Calculated properties

corundum (aluminum oxide), Mg-Cu pair (Mg$_{Al}$–Cu$_{i}$), q = 0
functional: r2SCAN
remark: such values missed their lab check, which had only other elements
Al 2p binding-energy shift from the defect-free crystal in the initial-state approximation (average of 3 atoms 3.1 Å from the defect center): -0.05 eV
initial-state ΔBE(Al 2p) vs. defect-free crystal (single atom at r = 3.3 Å from defect center): 0.28 eV
initial-state ΔBE(Al 2p) vs. defect-free crystal (single atom at r = 3.6 Å from defect center): -0.05 eV

wurtzite gallium nitride [P6$_{3}$mc, no. 186], Li-Sc pair (Li$_{Ga}$–Sc$_{Ga}$), charge -1, spin 1/2, about C1 symmetry, nucleus: Li with 4 N at 1.95 to 2.36 Å, part of the defect, 2.36 Å from the atom with the most spin
functional: HSE06
atomic p spin population ρ$_{p}$ (PAW sphere): 0.002 electrons

third intermediate along the aqueous HF$_{2}$⁻ etching pathway of In$_{2}$O$_{3}$, modeled as In-O bond cleavage in the InCl$_{2}$(H$_{2}$O)-OIn(OH)$_{2}$(H$_{2}$O) cluster, 3 further explicit waters, etchant at 1 mol/L, a path on which the metal first binds the new group; at this point: with the bond whole and a new group other than water on the metal
functional: ωB97M-V/SMD//B3LYP-D4
In(central)–O(leaving) Wiberg index: 0.19
IAO atomic charge at the In centre: 1.36 e
q$_{IAO}$(leaving O): -0.70 e

4H-silicon carbide, As-B pair (As$_{Si}$–B$_{C}$), 4H polytype, charge +1, spin 1/2, on the quasi-cubic site of C and the quasi-cubic site of Si, about C1 symmetry, nucleus: Si with 3 C at 1.87 to 1.91 Å and 1 B at 1.98 Å, 1.98 Å from the atom with the most spin
functional: DD-PBE0 on HSE06 geometries
remark: probably depends on the cell's size
Voronoi atomic spin population ρ: 0.048 electrons

oxygen vacancy with incorporated hydrogen near the interface between amorphous ZrO$_{2}$ and the amorphous Al$_{2}$O$_{3}$ beneath it, 1.8 Å from interface 1 on the amorphous ZrO$_{2}$ side
functional: HSE06
remark: one site in one model; the passivant doesn't stay bonded at the defect; its depth differs with its charge
net spin moment, q = +2: 1 μ_B
shortest bond length of the H atom, to O, charge state +2: 0.969 Å
q$_{IAO}$(H), charge state +2: 0.40 e
largest atomic Hirshfeld spin population, on Zr, charge state +2: 0.40 μ_B

amorphous In-Zn-O with In:Zn = 1:1, In atom (bonded to 5 O at 2.04 to 2.32 Å), non-defective cell, melt-quench realization 5
functional: HSE06 on r2SCAN geometries
remark: such values missed their lab check, which had only other elements; a learned potential made the glass
¹¹⁵In C_Q: -289 MHz

initially bare NiSi(010) surface (Pnma, shortest axis b) at an adsorbed O coverage of 10.6 nm⁻², removal of one surface atom as NiO(g), 1.13 nm² slab cell
functional: RPBE//r2SCAN+rVV10
remark: not checked against measurements; a rebuilt layer, which a real surface needn't reach; an upper bound; the starting surface has a lower form
ΔE$_{rem}$ (minimum over sites found, any ligands supplied by the surface): 6.98 eV

the fifth intermediate in the aqueous cleavage of the Si-N bond of SiF3-NHSiF3 (a cluster model of silicon nitride) by HF2⁻, 3 further explicit waters, etchant at 1 mol/L, associative path; at this point: adduct
functional: ωB97M-V/SMD//B3LYP-D4
Si(central)–N(leaving) Wiberg index: 0.36
IAO atomic charge at the Si centre: 1.98 e
q$_{IAO}$(leaving N): -1.00 e
Wiberg bond order (WBO) of the new silicon–oxygen bond: 0.51

(2×1)-reconstructed Si(100) surface with each dimer bearing one H and one OH, the latter always on the same side of the row, and then 0.8 × 10¹⁴ cm⁻² of F put in place of OH, recoil ejection of SiF from the surface, entire SiF fragment knocked perpendicularly away from the surface, initially held by 3 Si–Si bonds with its Si atom 2.11 Å lower than the highest atom, lateral cell area 1.18 nm², 0 K
functional: r2SCAN
remark: this method missed its lab check on differences between elements' cohesive energies
single-point removal energy of neutral SiF with no geometry optimization: 6.39 eV

one-electron reduction of [Cu(C$_{7}$H$_{4}$O$_{3}$)(H$_{2}$O)$_{4}$] in water, yielding [Cu(C$_{7}$H$_{5}$O$_{3}$)(OH)]⁻ plus 3 free H$_{2}$O, ligand, in any protonation state: salicylate
functional: ωB97M-V/SMD//B3LYP-D4 with no outer waters and a literature proton hydration energy
remark: this method missed its lab check; the method's mean absolute error on like measurements is 0.49 V
E⁰ vs. standard hydrogen electrode: 0.33 V

Zn-Se hydrolysis step in acidic wet etching of ZnSe (modeled by the Zn(OH)(H$_{2}$O)$_{2}$-SeH cluster) with aqueous H$_{3}$O⁺, 3 additional explicit water molecules, 1 M etchant, hydrolysis
functional: r2SCAN-D4/SMD//B3LYP-D4
remark: this method missed its lab check; the change with temperature is unreliable; the metal has fewer neighbors than in many solids, so may react far more easily than its film; the metal may hold too few waters; ωB97M-V's barriers on metals are below measured ones
log10 of the Eyring rate constant per bond (s⁻¹) at 80 °C and 1 M etchant: 5.8
log10 of the Eyring rate constant per bond (s⁻¹) at 160 °C and 1 M etchant: 7.2

aqueous-phase scission of the yttrium–oxygen bond in YCl$_{2}$(H$_{2}$O)-OY(OH)$_{2}$(H$_{2}$O) (a molecular model for Y$_{2}$O$_{3}$) by the OH⁻ ion, 3 additional explicit water molecules, 1 M etchant, hydrolysis
functional: B3LYP-D4/C-PCM
remark: this method missed its lab check; the metal has fewer neighbors than in many solids, so may react far more easily than its film; the metal may hold too few waters; ωB97M-V's barriers on metals are below measured ones; forms with a further bridge, which can be much lower, were left out
increase in Gibbs energy at 25 °C across the pair of points setting the barrier in ωB97M-V: 51.6 kJ mol⁻¹

SiH$_{2}$Cl$_{2}$* → SiHCl$_{2}$* + H* over Si-terminated NbSi$_{2}$(10-12) in the presence of 7.8 CH$_{3}$O per nm², slab cell with a surface area of 1.53 nm²
functional: RPBE//rev-vdW-DF2
remark: the saddle has no imaginary mode on a rigid slab; the surface itself rearranges; the layer rearranges into a higher form than its reference, and a lower one may exist
E$_{a}$,app (from the gas-phase reactant): 2.90 eV

Al2O3 on Al0.25Ga0.75N(0001), O atom (bonded to 3 Al at 1.84 to 1.86 Å; 2.7 Å from the defect's centre; 5.0 Å into the amorphous Al2O3 from the interface at the Ga face (0001) of Al0.25Ga0.75N) at an O vacancy (charge +2; 3.6 Å into the amorphous Al2O3 from the interface at the Ga face (0001) of Al0.25Ga0.75N) in a stack
functional: r2SCAN ΔSCF on HSE06 geometries
remark: atoms' shifts narrowly missed their lab check; one small model of the interface; the glass has partly ordered; includes a wider rearrangement of the stack
O 1s core-electron binding energy shift (ΔCEBE), zeroed at the interior average of the amorphous Al$_{2}$O$_{3}$ film without the defect: 0.99 eV

cubic rhodium silicide (RhSi) [P2$_{1}$3, no. 198], B20 structure, tension along [110], transverse stresses relaxed
functional: PBEsol
remark: not checked against measurements
engineering tensile strain at peak stress: 11.2 %

amorphous InGaZnO4 (cooled at 3 K/ps), Ga atom (neighbours O at 1.78, 1.83, 1.85 and 1.95 Å; nearest metal Ga at 3.00 Å; 3.45 Å from the defect) at interstitial H (charge +1; as a hydroxyl; nearest metals In at 2.6 Å, In at 2.6 Å, In at 2.6 Å, Zn at 2.7 Å and Zn at 3.0 Å)
functional: HSE06 ΔSCF on r2SCAN geometries
remark: not checked against measurements; a learned potential made the glass; without the cell's charged background, about 0.2 eV higher per unit of positive charge
XPS chemical shift ΔE$_{b}$ of the Ga 2p level relative to its mean in the defect-free film: 0.17 eV

an O vacancy holding one H in amorphous Ga-Sn oxide (Ga:Sn = 1:1), charge -1, with H bonded to Sn at 1.79 Å, Sn at 1.94 Å, and 2.71 Å from the nearest O
functional: r2SCAN
remark: a learned potential made the glass; this method's wavenumbers just missed their lab check
largest harmonic wavenumber of the hydrogen vibrations: 1759 cm-1
Q$_{B}$(H): -0.43 e

Si-Sn bond oxidation in an aqueous medium with HO$_{2}$⁻ as the oxidant (SiGeSn represented by a SiH$_{2}$(OH)-SnH$_{3}$ cluster), 3 extra explicit H2O, [etchant] = 1 M, multistep oxidation pathway
functional: ωB97M-V/SMD//B3LYP-D4
remark: this method missed its lab check
relative Gibbs energy of the intermediate adduct (25 °C, separated reactants taken as zero): -14.5 kJ mol⁻¹
Gibbs free energy of TS2 (Sn–O bond formation, Si–Sn and O–O bond cleavage, H transfer) relative to the separated reactants at 25 °C: 8.0 kJ mol⁻¹

a Ga vacancy near the interface of SiO2 on the polar faces of Al0.25Ga0.75N, 3.9 Å into the Al0.25Ga0.75N from interface 2, the N face, (000-1), of Al0.25Ga0.75N against SiO2, at a site bonded to 4 N, Fermi level at the VBM of Al0.25Ga0.75N, against α-Ga
functional: HISS
remark: one site in one model; the defect moves or rebonds away from this site; a hybrid's energy for a metal is a doubtful reference; not checked against measurements
E$_{form}$(q = +2): 4.69 eV

amorphous In-Ga-Zn oxide (In:Ga:Zn = 2:3:1), O atom (bonded to 2 In and 2 Ga; 2.63 Å from the defect) at an O vacancy holding one H (charge -1; as H on metal; the missing O was bonded to 2 In and 2 Ga; nearest metals Ga at 1.8 Å, In at 2.4 Å, Ga at 2.5 Å, In at 3.1 Å and In at 3.3 Å)
functional: r2SCAN
remark: not checked against measurements; a learned potential made the glass; it may ionize in a larger cell; metals trap two of the electrons, and in HSE06 such forms are almost never as stable as charge +1; without the cell's charged background, about 0.2 eV higher per unit of positive charge; with the core hole its sign may differ
initial-state O 1s binding energy relative to the average for oxygen in the defect-free film: 0.22 eV
initial-state contribution to the O 1s binding energy shift, referenced to the same atom with no defect present: -0.09 eV

vacuum-separated HfO$_{2}$ (-111) slab containing 6 cation layers and constructed from the monoclinic structure (space group P21/c), 2 substitutional La (surface-layer Hf site) and 1 V_O per 44 Å² supercell, clean slab
functional: r2SCAN+rVV10
remark: not checked against measurements
mean doping-induced bond-vector change in cation layer 1 from the dopant-side face: 0.55 Å
mean doping-induced bond-vector change in cation layer 2 from the dopant-side face: 0.09 Å
mean doping-induced bond-vector change in cation layer 3 from the dopant-side face: 0.02 Å
mean doping-induced bond-vector change in cation layer 4 from the dopant-side face: 0.01 Å
mean doping-induced bond-vector change in cation layer 5 from the dopant-side face: 0.01 Å
mean doping-induced bond-vector change in cation layer 6 from the dopant-side face: 0.00 Å

amorphous mixed oxide of indium, gallium and zinc in the atomic proportions 1:4:1, O atom (bonded to 1 In and 3 Ga; 3.73 Å from the defect) at an O vacancy (charge +2; the missing O was bonded to 3 In and 1 Ga; nearest metals In at 2.4 Å, In at 2.5 Å, In at 2.5 Å, Ga at 2.5 Å and Ga at 3.2 Å)
functional: r2SCAN
remark: such values missed their lab check; a learned potential made the glass; includes a lasting rearrangement of the glass
¹⁷O quadrupolar coupling constant C_Q: 2.04 MHz
asymmetry η$_{Q}$ of the quadrupole coupling tensor: 0.61

β-Si3N4(0001) with 6.0 NH2 and 6.0 NH per nm², band of the rock of CH3 bonded to N (the 3rd highest in wavenumber of 3 such; 2 modes per cell) at the reacting site after the step N-H* + Mo(NtBu)2(NMe2)2 → N-Mo(NtBu)2(NMe2)* + HNMe2, 1.5 nm² cell
functional: PBEsol
remark: such values missed their lab check in r2SCAN+rVV10; the product may have lower forms
ω$_{harm}$ (intensity-weighted mean): 1033 cm-1

clean monoclinic HfO$_{2}$(001) slab, surface Hf atom (bonded to 6 O, and to F of the adsorbate; 1.1 Å below the adsorbate-free surface's top heavy atom; Hf-O 1.92 to 2.62 Å, Hf-adsorbate F 2.31 Å) beside reacted hexafluorobutadiene (split into C4F4 (on Hf and O) and 2 × F (on Hf)), θ = 0.95 nm⁻²
functional: PBEsol ΔSCF on r2SCAN+rVV10 geometries
remark: its lab check passed, but had no case like this; the surface is metastable, as it has a lower form; other products may be lower; less sure for a transition metal in a compound
Hf 4f7/2 binding energy shift relative to the substrate peak: 0.20 eV

8-formula-unit BaZrO$_{3}$ perovskite supercell with 4 Hf substituted for Zr, one special quasirandom structure relaxed to zero stress, space group P42/mmc, pseudocubic a ≤ b ≤ c
functional: PBEsol on r2SCAN+rVV10 geometries
remark: this method missed its lab check
high-frequency dielectric constant along a: 4.83
optical dielectric constant along the b axis: 4.83
electronic (ion-clamped) permittivity along c: 4.83

α-cristobalite SiO2(101) with 4.9 single silanols per nm², C atom (in C4H11HfO2; bonded to 2 H, O and C; one of 2 alike) of the adsorbed product of the step O-Hf(OEt)3* → O-HfH(OEt)2* + MeCH=O (earlier: Hf(OEt)4 monomer binds at O-H and loses OEt as EtOH), coverage 0.61 per nm²
functional: r2SCAN ΔSCF on r2SCAN+rVV10 geometries
remark: not checked against measurements; the product may have lower forms
core-level C 1s binding-energy shift (relative to C bonded to 2 H, O and C in gaseous Hf(OEt)4): 0.04 eV
initial-state part of the C 1s shift (relative to C bonded to 2 H, O and C in gaseous Hf(OEt)4): 0.47 eV
final-state (screening) part of the C 1s shift (relative to C bonded to 2 H, O and C in gaseous Hf(OEt)4): -0.43 eV

(001)-oriented polar orthorhombic Hf$_{0.5}$Zr$_{0.5}$O$_{2}$ (space group Pca2_1) between short-circuited niobium-terminated NbN(111) electrodes, 8 cation planes thick, ordered alloy, rock-salt NbN strained to fit the film, abrupt single-domain model, polarization counted from cubic fluorite, polarized from bottom to top, with one O moved from the film's outermost layer into the electrode at the bottom interface, one per 79 Å², neutral cell
functional: LDA on r2SCAN+rVV10 geometries
remark: the same calculation in r2SCAN+rVV10 missed its lab check; an electrode reconstructed; the defect may be spread over several sites
reaction energy for oxygen transfer from the film into the electrode: 0.53 eV

amorphous In-Zn-O with In:Zn = 1:5, In atom (neighbours O at 2.02, 2.08, 2.20, 2.24, 2.26 and 2.49 Å; nearest metal Zn at 2.85 Å; 2.74 Å from the defect) at interstitial H (charge +1; as a hydroxyl; nearest metals Zn at 2.4 Å, Zn at 2.4 Å, Zn at 2.6 Å, Zn at 2.6 Å and In at 2.7 Å)
functional: LAK on r2SCAN geometries
remark: such values missed their lab check, which had only other elements; a learned potential made the glass
¹¹⁵In C_Q: -339 MHz
asymmetry η$_{Q}$ of the quadrupole coupling tensor: 0.79

near-interface Ge dangling bond with three Ge back-bonds at GeO$_{2}$/Ge(001), 1.5 Å into the Ge from interface 2, total charge 0, reaction: Ge• + H2O → Ge-OH + H
functional: HSE06
remark: one path at one site in one model; the end is hardly a minimum; not checked against measurements
ΔE$_{FS}$ vs. DB⁰ + H$_{2}$O(g): 1.73 eV

amorphous In-Zn oxide (In:Zn = 1:2), O atom (bonded to 1 In and 3 Zn; 2.74 Å from the defect) at an O vacancy with one H 4.2 Å away (charge -1; as H on metal; the missing O was bonded to 2 In and 2 Zn; the metals nearest to the vacant site are In at 1.6 Å, Zn at 2.0 Å, Zn at 2.5 Å, In at 3.1 Å and Zn at 3.3 Å)
functional: r2SCAN
remark: not checked against measurements; a learned potential made the glass; it may ionize in a larger cell; metals trap two of the electrons, and in HSE06 such forms are almost never as stable as charge +1; without the cell's charged background, about 0.2 eV higher per unit of positive charge; with the core hole its sign may differ
initial-state O 1s binding energy relative to the average for oxygen in the defect-free film: -0.01 eV
initial-state contribution to the O 1s binding energy shift, referenced to the same atom with no defect present: 0.01 eV

hydroxylated m-ZrO$_{2}$(-111) at a bridging OH coverage of 4.5 nm⁻², surface Zr atom (bonded to 6 O, and to C of the adsorbate; 1.6 Å below the adsorbate-free surface's top heavy atom) beside intact adsorbed Pt(MeCp)Me3, θ = 0.75 nm⁻²
functional: r2SCAN+rVV10
Zr-O bond length (min): 2.00 Å
d$_{max}$(Zr–O): 2.32 Å
interatomic distance of the Zr-C bond (substrate to adsorbate): 2.87 Å

zinc-blende GaAs [F-43m], C on As's site next to Ga on As's site, charge -1, atom: As with 4 Ga at 2.45 to 2.51 Å, 3.9 Å from the defect
functional: PBEsol ΔSCF on r2SCAN geometries
remark: such values missed their lab check; one k-point can split like atoms by about 0.3 eV
ΔE$_{B}$(As 3d) relative to the perfect crystal: -0.37 eV